Sc<sub>21</sub>Ge<sub>13</sub>Si (space group No. 67), no spin | r2SCAN | volume 20 Å^3/atom
AlGeBi (space group No. 6) | r2SCAN+rVV10 | volume 25 Å^3/atom